Simulation summary

Ca₂PtO₄ (space group Pbam, orthorhombic) by AK13 => computed largest spacing between adjacent energy levels near the Fermi level 1.703 eV, computed energy gap between occupied and unoccupied states 1.703 eV
Hf₈Sn (space group I4/mmm, tetragonal), (100) surface plane, film thickness 18.9 Å by HSE => electronic density of states near the Fermi level (within about 0.2 eV) 0.700 states/eV per atom
InGa₄As₄Sb (space group Cm, monoclinic), (010) surface plane, film thickness 8.2 Å by GGA-PBEsol => ionization energy 4.9 eV
Ba₂CuO₃ (space group Immm, orthorhombic), substitutional hafnium on the barium site, substituted fraction x = 1/10 by r²SCAN => electronic density of states near the Fermi level (within about 0.4 eV) 0.190 states/eV per atom
IrWO₅ (space group Amm2, orthorhombic), substitutional nitrogen on the oxygen site (next to 2 W), N doping level: 10% by r²SCAN => a-axis length 3.725 Å, b-axis lattice constant 3.924 Å, c lattice constant 12.45 Å, doped-site bond distance d_avg, averaged over the 2 nearest neighbours 1.848 Å, ΔV_atom/V_atom -0.016 %
β-MgMoO₄ (space group C2/m, monoclinic), substitutional vanadium on the molybdenum site (site 2 of 2), substituted fraction x = 1/4 by r²SCAN => energy of substitution 1.0 eV
NaAlH₄ (space group I4₁/a, tetragonal), neutral hydrogen vacancy, calculated in a cell of 60 atoms by GGA-PBEsol => computed largest spacing between adjacent energy levels near the Fermi level 2.040 eV, computed energy gap between occupied and unoccupied states 1.006 eV
Fe₆CoNi (space group P4/mmm, tetragonal) by MACE-MPA-0 (machine-learned potential) => mixing enthalpy with respect to Fm3̄m Fe₃Co and Fm3̄m Fe₃Ni 3.519 meV atom⁻¹